Simulation summary

* Zn4SnTe5 (Imm2): PBEsol V/N 30.6 Å³ per atom
* Cu2ZnGeS3Te (#1): ωB97X theoretical min. direct gap 5.489 eV
* ZrNbSi2As2 (#99): r2SCAN E_f -0.74 eV per atom
* Sr2Ta2O7 (Cmc21): r2SCAN m_e* 0.75 mₑ